DFT results

Calculations on LaNi$_{2}$Cu$_{2}$ [No. 139] with DFT-r2SCAN yield a V/N of 16 Å³ per atom.
With DFT-r2SCAN, we obtain for Fe2Rh3 [P-3m1] a V/N of 14 Å³ per atom.
Calculations on Nb$_{3}$Rh$_{3}$Ir$_{2}$ [No. 47] with DFT-r2SCAN yield a V/N of 15 Å³ per atom.
With r2SCAN+U+rVV10, we obtain for CrIrI$_{6}$ [No. 5] a V/N of 34 Å³ per atom.